## AlInO3 (Pnma), temperature: 600 K
r²SCAN results
κph ∥ a: 3.6 W/m-K
phonon thermal conductivity along b: 3.5 W/m-K
lattice part of the thermal conductivity along c: 3.7 W/m-K

## Cu3AsSe3S (Cm), temperature: 300 K
r²SCAN results
lattice component of thermal conductivity (κl): 3.9 W/m-K
kL (no isotope scattering): 3.9 W/m-K
lattice contribution to the thermal conductivity with 100 nm grains: 2.0 W/m-K
lattice thermal diffusivity (D_lat): 2.0 mm²/s
isochoric volumetric heat capacity: 1.91 MJ/(m³ K)
anharmonic linewidth/frequency (heat-capacity-weighted, %): 3.2

## orthorhombic bismuth metasilicate (Cmc2_1), temperature: 300 K
r²SCAN results
κph ∥ a: 1.1 W/m-K
phonon thermal conductivity along b: 1.7 W/m-K
lattice part of the thermal conductivity along c: 3.2 W/m-K

## Al2MgCaBa2F14 (C2/c), temperature: 300 K
r²SCAN results
lattice component of thermal conductivity (κl): 1.5 W/m-K
kL (no isotope scattering): 1.5 W/m-K
lattice contribution to the thermal conductivity with 100 nm grains: 1.4 W/m-K
lattice thermal diffusivity (D_lat): 0.58 mm²/s
isochoric volumetric heat capacity: 2.64 MJ/(m³ K)
anharmonic linewidth/frequency (heat-capacity-weighted, %): 3.2

## AlInCu2Se2S2 (C2), temperature: 300 K
r²SCAN results
lattice component of thermal conductivity (κl): 5.1 W/m-K
kL (no isotope scattering): 5.2 W/m-K
lattice contribution to the thermal conductivity with 100 nm grains: 2.2 W/m-K
lattice thermal diffusivity (D_lat): 2.9 mm²/s
isochoric volumetric heat capacity: 1.78 MJ/(m³ K)
anharmonic linewidth/frequency (heat-capacity-weighted, %): 2.9

## BaSrTa2O7 (Immm), at 600 K
r²SCAN results
κph ∥ a: 3.4 W/m-K
phonon thermal conductivity along b: 2.8 W/m-K
lattice part of the thermal conductivity along c: 1.3 W/m-K

## linnaeite (tricobalt tetrasulfide), temperature: 600 K
r²SCAN results
lattice component of thermal conductivity (κl): 16 W/m-K
kL (no isotope scattering): 16 W/m-K
lattice contribution to the thermal conductivity with 100 nm grains: 8.7 W/m-K
lattice thermal diffusivity (D_lat): 6.0 mm²/s
isochoric volumetric heat capacity: 2.65 MJ/(m³ K)
anharmonic linewidth/frequency (heat-capacity-weighted, %): 0.94

## AlAg2BO4 (I-4), temperature: 600 K
r²SCAN results
κph ∥ a: 1.7 W/m-K
phonon thermal conductivity along b: 1.7 W/m-K
lattice part of the thermal conductivity along c: 1.6 W/m-K

## InScMn2O6 (R3), temperature: 300 K
r2SCAN+U results
κph ∥ a: 8.2 W/m-K
phonon thermal conductivity along b: 8.2 W/m-K
lattice part of the thermal conductivity along c: 8.5 W/m-K

## dititanium carbide (Ti2C) (Fd-3m), temperature: 600 K
r²SCAN results
remark: metallic, and in good metals electrons carry most of the heat; by r2SCAN, their part is 27 W/(m K) at 300 K; the lattice part leaves out scattering by electrons, so may be too high
lattice component of thermal conductivity (κl): 23 W/m-K
kL (no isotope scattering): 24 W/m-K
lattice contribution to the thermal conductivity with 100 nm grains: 13 W/m-K
lattice thermal diffusivity (D_lat): 8.0 mm²/s
isochoric volumetric heat capacity: 2.86 MJ/(m³ K)
anharmonic linewidth/frequency (heat-capacity-weighted, %): 1.2

## Zr2O9As2 (C2/m), temperature: 300 K
r²SCAN results
κph ∥ a: 2.6 W/m-K
phonon thermal conductivity along b: 4.7 W/m-K
lattice part of the thermal conductivity along c: 3.3 W/m-K

## rhombohedral chromium sesquisulfide, temperature: 300 K
r²SCAN results
κph ∥ a: 17 W/m-K
phonon thermal conductivity along b: 17 W/m-K
lattice part of the thermal conductivity along c: 13 W/m-K
lab value: Cr2S3 (phase not stated): thermal conductivity = 2.43 W/(m K)

## Sr6ScGa(BO3)6 (R-3), at 300 K
r²SCAN results
lattice component of thermal conductivity (κl): 2.7 W/m-K
kL (no isotope scattering): 2.7 W/m-K
lattice contribution to the thermal conductivity with 100 nm grains: 2.1 W/m-K
lattice thermal diffusivity (D_lat): 1.1 mm²/s
isochoric volumetric heat capacity: 2.35 MJ/(m³ K)
anharmonic linewidth/frequency (heat-capacity-weighted, %): 2.2

## δ-bismuth triborate, temperature: 300 K
r²SCAN results
lattice component of thermal conductivity (κl): 5.1 W/m-K
kL (no isotope scattering): 5.2 W/m-K
lattice contribution to the thermal conductivity with 100 nm grains: 4.1 W/m-K
lattice thermal diffusivity (D_lat): 2.0 mm²/s
isochoric volumetric heat capacity: 2.53 MJ/(m³ K)
anharmonic linewidth/frequency (heat-capacity-weighted, %): 1.1

## BaPtF (R-3m), at 300 K
r²SCAN results
lattice component of thermal conductivity (κl): 6.3 W/m-K
kL (no isotope scattering): 6.4 W/m-K
lattice contribution to the thermal conductivity with 100 nm grains: 3.9 W/m-K
lattice thermal diffusivity (D_lat): 3.7 mm²/s
isochoric volumetric heat capacity: 1.72 MJ/(m³ K)
anharmonic linewidth/frequency (heat-capacity-weighted, %): 2.4

## Sr3TeS2 (P-3m1), temperature: 300 K
r2SCAN+rVV10 results
lattice component of thermal conductivity (κl): 4.7 W/m-K
kL (no isotope scattering): 4.7 W/m-K
lattice contribution to the thermal conductivity with 100 nm grains: 3.2 W/m-K
lattice thermal diffusivity (D_lat): 3.6 mm²/s
isochoric volumetric heat capacity: 1.31 MJ/(m³ K)
anharmonic linewidth/frequency (heat-capacity-weighted, %): 1.3

## MnZn4OS4 (Cm), temperature: 300 K
r²SCAN results
κph ∥ a: 12 W/m-K
phonon thermal conductivity along b: 11 W/m-K
lattice part of the thermal conductivity along c: 11 W/m-K

## LaGaTeO6 (P-31c), at 300 K
r²SCAN results
κph ∥ a: 7.5 W/m-K
phonon thermal conductivity along b: 7.5 W/m-K
lattice part of the thermal conductivity along c: 5.9 W/m-K

## Ca6TiO8 (Fm-3m), at 600 K
r²SCAN results
lattice component of thermal conductivity (κl): 4.0 W/m-K
kL (no isotope scattering): 4.0 W/m-K
lattice contribution to the thermal conductivity with 100 nm grains: 3.1 W/m-K
lattice thermal diffusivity (D_lat): 1.4 mm²/s
isochoric volumetric heat capacity: 2.82 MJ/(m³ K)
anharmonic linewidth/frequency (heat-capacity-weighted, %): 5.0

## Pd2CsF5 (Imma), temperature: 300 K
r²SCAN results
lattice component of thermal conductivity (κl): 1.3 W/m-K
kL (no isotope scattering): 1.3 W/m-K
lattice contribution to the thermal conductivity with 100 nm grains: 1.1 W/m-K
lattice thermal diffusivity (D_lat): 0.60 mm²/s
isochoric volumetric heat capacity: 2.12 MJ/(m³ K)
anharmonic linewidth/frequency (heat-capacity-weighted, %): 5.4

## Ba3GaS4Cl (Pnma), at 300 K
r2SCAN+rVV10 results
lattice component of thermal conductivity (κl): 0.81 W/m-K
kL (no isotope scattering): 0.82 W/m-K
lattice contribution to the thermal conductivity with 100 nm grains: 0.67 W/m-K
lattice thermal diffusivity (D_lat): 0.57 mm²/s
isochoric volumetric heat capacity: 1.42 MJ/(m³ K)
anharmonic linewidth/frequency (heat-capacity-weighted, %): 4.0

## Sm2OSeF2 (P6_3/m), temperature: 300 K
r²SCAN results
κph ∥ a: 2.1 W/m-K
phonon thermal conductivity along b: 2.1 W/m-K
lattice part of the thermal conductivity along c: 6.5 W/m-K

## BeZnSe2 (P-4m2), temperature: 600 K
r²SCAN results
κph ∥ a: 11 W/m-K
phonon thermal conductivity along b: 11 W/m-K
lattice part of the thermal conductivity along c: 8.1 W/m-K

## thallium bismuth telluride (TlBiTe2) (R-3m), temperature: 300 K
r2SCAN+rVV10 results
κph ∥ a: 1.3 W/m-K
phonon thermal conductivity along b: 1.3 W/m-K
lattice part of the thermal conductivity along c: 1.1 W/m-K